Formula, Case, Method, Result
wurtzite Al0.75Sc0.25N with Ga on 16.7% of the cation sites, "(0001) film at -3% biaxial strain, one quasi-random Al28Sc12Ga8N48 cell", r2SCAN+rVV10, "mean basal-plane Born effective charge of Al (⊥ c) 2.60 e; mean Z*∥(Al), parallel to c 2.70 e; mean basal-plane Born effective charge of Ga (⊥ c) 2.60 e; mean Z*∥(Ga), parallel to c 2.75 e; mean basal-plane Born effective charge of Sc (⊥ c) 3.06 e; mean Z*∥(Sc), parallel to c 3.17 e"
wurtzite AlN with B on 4.17% of the cation sites and Y on 4.17% of the cation sites, "stress-free, one quasi-random Al44B2Y2N48 cell", r2SCAN+rVV10, "mean basal-plane Born effective charge of Al (⊥ c) 2.54 e; mean Z*∥(Al), parallel to c 2.70 e; mean basal-plane Born effective charge of B (⊥ c) 2.46 e; mean Z*∥(B), parallel to c 2.28 e; mean basal-plane Born effective charge of Y (⊥ c) 3.19 e; mean Z*∥(Y), parallel to c 3.27 e"
"magnesium- and hafnium-codoped wurtzite Al0.67Sc0.33N, with 4.17% and 4.17% of cation sites occupied, respectively", "zero external stress, random alloy modelled by one Al28Sc16Hf2Mg2N48 SQS", r2SCAN+rVV10, "mean basal-plane Born effective charge of Al (⊥ c) 2.66 e; mean Z*∥(Al), parallel to c 2.77 e; mean basal-plane Born effective charge of Sc (⊥ c) 2.99 e; mean Z*∥(Sc), parallel to c 3.25 e; mean basal-plane Born effective charge of Hf (⊥ c) 3.59 e; mean Z*∥(Hf), parallel to c 4.33 e"
"vacancy-compensated Mg-doped wurtzite AlN (Mg on 6.25% of cation sites, vacancies on 2.08% of N sites)", "zero external stress, random alloy modelled by one Al45Mg3N47 SQS", r2SCAN+rVV10, "mean basal-plane Born effective charge of Al (⊥ c) 2.51 e; mean Z*∥(Al), parallel to c 2.66 e; mean basal-plane Born effective charge of Mg (⊥ c) 1.79 e; mean Z*∥(Mg), parallel to c 1.99 e; mean basal-plane Born effective charge of N (⊥ c) -2.52 e; mean Z*∥(N), parallel to c -2.67 e"